Q: What does PBEsol on rescaled r²SCAN geometries give for a free-standing 0.43 nm diameter [001] nanowire of Al3Ti (I4/mmm) (D022 structure, 8 atoms per repeat, as Al6Ti2, 300 K, current along the wire) (remark: not checked against measurements; partly reconstructed from the ideal cut)?
A: The ballistic conductance at E − E_F = -0.2 eV is 2.65 G₀, the ballistic conductance at E − E_F = -0.1 eV is 2.36 G₀, the ballistic conductance at E − E_F = +0.1 eV is 2.15 G₀ and the ballistic conductance at E − E_F = +0.2 eV is 2.18 G₀.

Task: estimate the HSE06 ΔSCF on r²SCAN geometries result for the O atom (of those within 4 Å) whose 1s level changes most at an O vacancy (charge 0) in amorphous indium zinc oxide with an atomic In:Zn ratio of 1:5 (remark: not checked against measurements; a learned potential made the glass; some sites may ionize in a larger cell; some sites include a lasting rearrangement of the glass).
Answer: average O 1s binding energy shift of 24 sites with respect to the O average in the defect-free film -0.04 eV, lowest O 1s core-level shift among 24 sites, relative to the mean O 1s binding energy of the defect-free film -0.66 eV, O 1s BE shift vs. the defect-free film's O mean (highest of 24 sites) 0.58 eV, dispersion (1 s.d.) of oxygen 1s core-level shifts among 24 sites 0.35 eV, relative O 1s binding energy (O mean in the defect-free film set to zero), mean across the 9 sites with 1 In + 3 Zn coordination -0.02 eV and mean O 1s core-level binding-energy shift over the 8 sites bonded to 4 Zn (relative to the O mean in the defect-free film) 0.10 eV

Task: estimate the DFT (r2SCAN) result for an O atom (bonded to 1 In and 3 Zn; 3.49 Å from the defect) at an O vacancy holding one H (charge -1; as H on metal; the missing O was bonded to 1 In and 3 Zn; nearest metals Zn at 1.5 Å, Zn at 1.9 Å, In at 2.2 Å, Zn at 2.7 Å and Zn at 2.9 Å) in amorphous indium zinc oxide with an atomic In:Zn ratio of 1:3 (remark: not checked against measurements; a learned potential made the glass; it may ionize in a larger cell; metals trap two of the electrons, and in HSE06 such forms are almost never as stable as charge +1; without the cell's charged background, about 0.2 eV higher per unit of positive charge; with the core hole its sign may differ).
Answer: initial-state contribution to the O 1s binding energy shift from the average over O atoms in the defect-free film -0.15 eV and initial-state O 1s core-level shift (CLS) from the same atom's binding energy in the pristine structure -0.15 eV

Task: estimate the HSE06 ΔSCF on r²SCAN+rVV10 geometries result for a surface O atom (bonded to H and 2 Hf; accepting an H bond from O, donating an H bond to O; 0.2 Å below the adsorbate-free surface's top heavy atom) beside reacted hexafluoroacetylacetone (enol) (split into C5HF6O2 (on Hf) and H (on O)) on HfO₂(001) (monoclinic, hydroxylated, bridging OH at 7.6 nm⁻²) (surface coverage 0.95 nm⁻²) (remark: its lab check passed, but had no case like this; other products may be lower).
Answer: O 1s core-level binding energy (CLBE, from the surface's pre-adsorption vacuum level, aligned to one measured peak) 536.56 eV and oxygen 1s core-electron binding energy shift (ΔCEBE) from the same level in the substrate 1.25 eV

Q: What does LAK on r²SCAN geometries give for a Zn atom (neighbours O at 1.83, 1.90 and 1.91 Å; nearest metal Ga at 2.82 Å; 2.56 Å from the defect) at an O vacancy (charge +2; the missing O was bonded to 4 Zn; nearest metals Zn at 2.5 Å, Zn at 2.6 Å, Zn at 2.6 Å, Zn at 2.9 Å and Zn at 3.0 Å) in a-In–Ga–Zn–O with cation ratio In:Ga:Zn = 5:1:6 (remark: such values missed their lab check; a learned potential made the glass)?
A: The ⁶⁷Zn quadrupole coupling constant (C_Q) is 51.4 MHz and the η_Q is 0.46.

Q: What does HSE06-D3(BJ)//r²SCAN+rVV10 give for the reaction O-SiH2(NHtBu)* + H2O → O-SiH2(OH)* + tBuNH2 (co-reactant's ligand exchange; following O-H* + SiH2(NHtBu)2 → O-SiH2(NHtBu)* + tBuNH2; the grafted Si is bonded to one O of the surface) on hydroxylated α-Al₂O₃(0001) (15.3 bridging OH nm⁻²) (1.37 nm² supercell) (remark: r2SCAN+rVV10 missed its lab check on barriers)?
A: The energy barrier relative to the adsorbed reactants is 1.06 eV, the TS energy relative to isolated reactants is 0.45 eV and the ΔE‡_rev (from an intermediate) is 1.34 eV.

Task: estimate the r²SCAN on rescaled PBEsol geometries result for one additional O atom incorporated in an amorphous VN matrix (begun with parallel moments, in one cell, at the most stable site, with nearby atoms V 1.96, V 1.98, V 2.01, V 2.10 Å away, without zero-point energy) (remark: not checked against measurements; this functional tends to overestimate metals' moments; a most stable site has a host atom moved to another place, and a lower one may have been missed; a learned potential made the glass).
Answer: energy change per atom on dissolving from triplet O₂ gas into the most stable site -3.61 eV

Q: What does rev-vdW-DF2 give for an ordered monolayer of the alkyne C10H18 (R-C≡CH → RCC* + ½ H2, R = octyl) on clean Ir(111) (surface density 3.93 molecules per nm², 1 in each cell) (remark: not checked against measurements)?
A: The surface work function prior to functionalisation is 5.78 eV.

Task: estimate the ωB97M-V/SMD//B3LYP-D4 result for the aqueous-phase attack of the H₂PO₄⁻ ion that cleaves the Si–N bond of Si(NHSiH₃)(OH)₂-NHSiH₃ (a cluster representing silicon nitride) (3 added explicit waters, c(etchant) = 1 mol/L, along the associative path) (remark: this method missed its lab check).
Answer: G(reactant complex) − G(separated reactants) at 25 °C 10.0 kJ/mol, activation free energy from the separated reactants to the first transition state (Si–O bond formation) at 25 °C 55.9 kJ/mol, relative Gibbs energy of the intermediate adduct (25 °C, separated reactants taken as zero) -1.7 kJ/mol, free energy of the second transition state (Si–N bond breaking) relative to the isolated reactants at 25 °C 2.1 kJ/mol and G(product complex) − G(separated reactants) at 25 °C -29.8 kJ/mol

Q: What does DD-RSH-CAM give for a substitutional C impurity at the Sr site (C(Sr)) in Aurivillius-phase Ta₂Bi₂SrO₉ (Cmc2₁, #36)?
A: The (2+/0) charge transition level above the VBM is 3.99 eV and the (2+/0) charge transition level below the CBM is 0.44 eV.

Task: estimate the HISS result for V_O defect in the interface region of a-Y₂O₃ on a-SiO₂ (z = 2.7 Å into a-Y₂O₃ (z = 0 at interface 1), bonding neighbors: 4 Y) (remark: one site in one model; the glass itself may hold the carrier; the same calculation in HSE06 missed its lab check).
Answer: (0/-1) charge transition level above the VBM of amorphous Y₂O₃ 4.99 eV

Task: estimate the RPBE//rev-vdW-DF2 result for the step in which adsorbed NH₃ and adsorbed O react to give adsorbed NH₂ and adsorbed OH on Rh(100) (remark: the barrier may be too low, as DFT didn't follow the whole path).
Answer: activation energy relative to the separately adsorbed reactants 0.50 eV

Q: What does ωB97M-V/SMD//B3LYP-D4 with 12 explicit outer waters give for the reaction [Hg(C₃H₄N₂)(H₂O)₅]²⁺ + C₃H₄N₂ ⇌ [Hg(C₃H₄N₂)₂(H₂O)₂]²⁺ + 3 H₂O in aqueous solution (ligand, in any protonation state: pyrazole) (remark: this method missed its lab check; the method's mean absolute error on like measurements is 2.5 log units)?
A: The common logarithm of the equilibrium binding constant at 25 °C is 6.0 and the standard free energy of reaction (ΔG°_r, 25 °C) is -34.3 kJ/mol.

Task: estimate the rev-vdW-DF2 result for the reaction SiH3CH3* → CH3* + SiH3* on Si-terminated PtSi(011) (axes b < a < c) precovered with 4.4 PF3 per nm² (surface cell area 1.58 nm²) (remark: this method missed its lab check on clean surfaces' barriers; the layer rearranges into a lower form than its reference; counts from the reactant's rearranged layer; the search may have missed a lower arrangement of the layer).
Answer: reaction barrier measured from the adsorbed reactant 1.26 eV

Task: estimate the DD-PBE0 on HSE06 geometries result for the S-Se pair (S(Si)–Se(Si)) in Si (charge +1, spin 1/2, about C3v symmetry, nucleus: Si with 4 Si at 2.35 to 2.36 Å, 3.86 Å from the atom with the most spin, mean of 3 alike) (remark: probably depends on the cell's size; sensitive to the k-mesh; the isotropic part lacks core polarization).
Answer: ²⁹Si isotropic hyperfine coupling constant -13.8 MHz and axial spin-dipolar term b of the ²⁹Si A-tensor (A∥ = a_iso + 2b) -0.41 MHz

Task: estimate the DFT (r2SCAN) result for a substitutional Ta impurity at the Ga site (Ta(Ga)) in GaP (μ_tot(q = +2) = 0 μB, μ_tot(q = +1) = 1 μB).
Answer: ΔQ (+2/+1) 1.13 amu^½ Å and largest single-atom relaxation between charge states +2 and +1 0.04 angstrom

Q: What does DFT (r2SCAN) give for a Si dangling bond (backed by two N and one O) near the interface of Si4O5N2 on Si(001) (1.9 Å into the amorphous Si4O5N2 from interface 1, total charge 0, reaction: Si-Cl + H2O → Si-OH + HCl) (remark: one path at one site in one model; more than one step, with one saddle converged; not checked against measurements)?
A: The saddle-point energy measured from the neutral passivated site and a gas-phase H₂O molecule at infinite separation is 1.38 eV.

Q: What does r²SCAN+rVV10 give for an S vacancy decorated with 2 F atoms in the interfacial region of amorphous HfO₂ on monolayer MoS₂ (within 1L MoS₂, 1.5 Å away from interface no. 1) (remark: one site in one model; the same calculation in HSE06 missed its lab check)?
A: The CTL (0/-1) referenced to the VBM of single-layer MoS₂ is 1.30 eV.

Task: estimate the hybrid DFT (HSE06) result for extra F atom at an interstitial site near the amorphous HfO₂/amorphous InGaZn₄O₇ interface (0.4 Å inside a-InGaZn₄O₇ from interface 2, Hf coordination number 2 (q = +1) and 1 (q = -1)) (remark: one site in one model; includes a wider rearrangement of the stack; involves a charge at which the stack's own anions bond to each other; the defect moves or rebonds away from this site; not converged with the cell's size; its depth differs with its charge; this method missed its lab check).
Answer: U_eff (q = 0) -1.61 eV

Q: What does ωB97M-V/SMD//B3LYP-D4 with no outer waters give for the aqueous conversion of [Au(C2HO4)(H2O)3]²⁺ (square planar, singlet, ligand bound by 1 carboxyl O, protonated at carboxyl O) to [Au(C2H2O4)(OH)(H2O)2]²⁺ (square planar, singlet, ligand bound by 1 carboxyl O, protonated at carboxyl O ×2) (balanced by liquid water; ligand, in any protonation state: oxalate) (remark: not checked against measurements)?
A: The standard-state Gibbs free energy change (25 °C) is -0.7 kJ/mol.

Task: estimate the optB88-vdW//rev-vdW-DF2 result for SiCl₄* → SiCl₃* + Cl* on F-precovered, Si-terminated Mo₃Si(110) (14.8 F/nm²) (surface cell area 1.35 nm²) (remark: the same calculation in rev-vdW-DF2 missed its lab check on clean surfaces' barriers; the layer has a lower arrangement that the search missed; the barrier may be too high, as the path starts above the reactants' lowest state; the surface itself rearranges; the layer rearranges into a higher form than its reference, and a lower one may exist; may include a further rebuilding of the surface; no saddle was found on the path).
Answer: energy of the highest point on the proposed path relative to the gas-phase reactant 1.66 eV

Q: What does r²SCAN+rVV10 give for the (100) surface of Si₀.₅Ge₀.₅, reconstructed p(2×2) with buckled dimers and initially bare, after adsorbing 6.5 F per square nanometre (1.23 nm² surface cell) (remark: a rebuilt layer, which a real surface needn't reach; one random arrangement of the alloy)?
A: The broken backbonds per supercell is 12.

Q: What does HSE06+D3(BJ)//r²SCAN+rVV10 give for a single Nb adatom on β-Si3N4(10-10) with 4.5 NH2 and 4.5 NH per nm² (unreacted with the surface) (remark: the same calculation in r2SCAN+rVV10 missed its lab check; rests on an intact structure that is metastable against reacting with the surface)?
A: The energy required to remove the adatom from the surface to vacuum as a free atom is 1.81 eV.

Q: What does harmonic transition-state theory on r²SCAN+rVV10//rev-vdW-DF2 give for the elementary step Mo(OH)Cl₄(ads) + H(ads) → MoCl₄(ads) + H₂O(ads) on the Si-terminated (110) surface of Mo₅Si₃ (remark: the same calculation in rev-vdW-DF2 missed its lab check on barriers; the barrier may be far too high, as the path may not begin at the reactant's lowest pose; only an estimate, as no saddle converged; further bonds break past the saddle)?
A: The 200 °C forward rate constant per site at unit coverages, log10(k/s⁻¹) is -6.6, the 300 °C forward rate constant per site at unit coverages, log10(k/s⁻¹) is -2.8 and the 400 °C forward rate constant per site at unit coverages, log10(k/s⁻¹) is -0.2.